DFT results

CuNa₂P in Cmcm, no. 63 by r2SCAN -> bulk modulus B0 38 GPa